With r2SCAN, we obtain for Al0.9B0.1N/GaN (remark: a learned potential made the glass) an insulator mass density ρ of 2.80 g cm⁻³ and an electronic contribution to the insulator's dielectric constant of 4.14.
With r2SCAN, we obtain for Nb0.7Mg0.3O2.05/GaN (remark: a learned potential made the glass) an insulator mass density ρ of 3.75 g cm⁻³ and an electronic contribution to the insulator's dielectric constant of 3.60.